ordered Sc0.5Ga0.25Al0.25N [P4/mmm], biaxial ε_∥ = +2.4%, (001) plane | GGA-PBEsol | volume per atom 10.5 Å^3/atom
Ca2LaSc [P4mm] | PET-OMat-S (machine-learned potential) | lowest zone-centre optic mode frequency (negative when imaginary) 80.31 cm⁻¹